## Ti4CuNiAl6 (P-3m1)
MS1 results
remark: doubtful: it includes the strain energy of another functional's geometry
ΔH_mix relative to Ti2NiAl3 (P63/mmc) and Ti2CuAl3 (P63/mmc): -1.257 meV/atom